Simulation summary

- an O vacancy with added N near the interface of amorphous Al2O3 on amorphous InGaZn4O7, 5.2 Å into the amorphous Al2O3 from interface 1: HSE06 hybrid DFT (remark: one site in one model; not checked against measurements) binding energy Eb referenced to an isolated N atom, positive for a bound state, with the defect charge unchanged at 0 6.39 eV
- oxygen vacancy with incorporated nitrogen near the interface between amorphous HfO2 and the amorphous InGa3Zn2O8 beneath it, 1.0 Å into the amorphous HfO2 from interface 1: HSE06 hybrid DFT (remark: one site in one model; not checked against measurements) binding energy Eb referenced to an isolated N atom, positive for a bound state, with the defect charge unchanged at 0 5.96 eV